- Ta2Ba3O7 in I4/mmm, neutral Vac_{O} defect (site 3 of 3), 24-atom cell: hybrid DFT (HSE06) DOS within ~0.4 eV of E_F 0.285 states/eV per atom
- Rh4VMg3 in P4/mmm: N12 DOS within ~0.4 eV of E_F 0.776 states/eV per atom, spin polarisation of the electronic states near the Fermi level 9.86 %, largest local spin magnetic moment μ_spin 0.274 Bohr magnetons